[HSE06] Ca3AsCl3 [Pm-3m, cubic], As on the Cl site: transition level above valence band (+1/0) = 0.56 eV, transition level below conduction band (+1/0) = 2.16 eV, transition level above valence band (0/-1) = 0.82 eV, transition level below conduction band (0/-1) = 1.91 eV, transition level above valence band (-1/-2) = 2.12 eV, transition level below conduction band (-1/-2) = 0.61 eV
[HSE06] Sr2RuO5 [Pnma, orthorhombic], (001) surface, terminated by Sr over O, from the bulk band edges: ionization energy = 4.43 eV
[HSE06] Ag2VO(P2O7) [P2_1/c, monoclinic], (011) surface, terminated by half a plane of O over half a plane of O and Ag2O, from the bulk band edges: ionization energy = 7.35 eV
[HSE06] tetragonal perovskite BTO, Ti-site Cu (remark: further charges may be stable; By its imaginary polar vibration the perfect crystal would distort at 0 K, and these numbers are for the undistorted form): transition level above valence band (-1/-2) = 0.52 eV, transition level below conduction band (-1/-2) = 2.83 eV, transition level above valence band (-2/-3) = 2.75 eV, transition level below conduction band (-2/-3) = 0.60 eV